Simulation summary

Task: estimate the r²SCAN+D4 result for a (100)-oriented surface of MgCd$_2$SSe$_2$ (Cmc2$_1$, #36) (12.6-Å-thick slab) (remark: doubtful: it includes the strain energy of another functional's geometry).
Answer: specific surface energy 0.4 J m-2

Q: What does HSE06 give for a neutral vacant P site (site 1 of 3) in ordered InP$_{0.5}$Sb$_{0.5}$ (Pm, #6) (24-atom host supercell)?
A: The theoretical HOMO-LUMO gap is 0.000 eV.

Q: What does PBEsol give for a Cd dopant on a Mn site in KMnF$_3$ (Pnma, #62) (1 of 8 replaced) (remark: not the ground state; doubtful: two programs disagree under PBEsol)?
A: The substitution energy is 0.4 eV.

Task: estimate the LDA result for a S dopant on a N site (site 1 of 5) in Ta$_3$Nb$_4$C$_2$N$_5$ (P3m1, #156) (20% S doping).
Answer: average DOS within approximately ±0.4 eV of the Fermi level 0.366 states/eV per atom